First-principles data

Compound & Space group & System & Functional & Result \\
\hline
half-Heusler GePtTi & F-43m, cubic & (110) biaxial strain, ε = -1.2% & PET-OMat-S (machine-learned potential) & strain energy 4.313 meV atom⁻¹; ⟨σ_∥⟩ (tension positive) -3.252 GPa \\
Mg2Pb2SSe3 & P4mm, tetragonal & - & SevenNet-l3i5 (machine-learned potential) & V/N 25.2 A^3/atom \\
AlAu3 & I4/mmm, tetragonal & - & r2SCAN & density ρ 15.35 g/cm³; average nearest-neighbor distance 2.841 Å; unit cell dimension a 4.018 Å; cell length c 8.281 Å; avg. NN distance at the Au site (12 neighbors) 2.870 Å \\
NbSn4Ta & I422, tetragonal & (110) biaxial strain, ε = +4.5% & HSE06 & calculated band gap 0.00 eV \\
Al8AuGa4La2Pt & I4/mmm, tetragonal & - & HSE06 & elastic tensor component C44 71.69 GPa; Poisson's ratio from the Hill-averaged bulk and shear moduli 0.239; speed of sound (longitudinal, polycrystalline) 5.268 km/s; polycrystalline transverse sound velocity 3.085 km/s; elastic Debye temperature θ_D 380.4 K \\
HfKO6TiY & F-43m, cubic & P = 2 GPa & HSE06 & calculated minimum direct energy gap 3.831 eV; directional harmonic mean hole mass ⟨1/m_h*⟩⁻¹ 1.133 m₀ \\
Ag6AsPS6 & R3, rhombohedral & P = 0.5 GPa & PET-MAD-S 1.6 (machine-learned potential) & V/N 21.2 A^3/atom \\
Cd5Se2Te5Zn2 & R3m, rhombohedral & +0.8% uniaxial strain parallel to [0001] & PBEsol & calculated minimum direct energy gap 0.157 eV \\
Ru4Si6Y & I-42m, tetragonal & -4.5% uniaxial strain parallel to [110] & PBEsol & density of states N(E) averaged over approximately E_F ± 0.4 eV 0.347 states/eV per atom; strain energy 22.85 meV atom⁻¹; longitudinal stress in uniaxial tension (+) or compression (−) -10.32 GPa \\
β1-Ni3Si & - & (110) biaxial strain, ε = +2% & HSE06 & density of states N(E) averaged over approximately E_F ± 0.2 eV 0.327 states/eV per atom; average band velocity magnitude at E_F 1.966 10⁵ m/s; strain energy 11.06 meV atom⁻¹; ⟨σ_∥⟩ (tension positive) 8.203 GPa \\
AlLaSeTe & Pm, monoclinic & - & WC & calculated minimum direct energy gap 0.665 eV \\
Hf3RhSb2Zr3 & P-62m, hexagonal & - & PBEsol+DMFT & calculated band gap 0.00 eV \\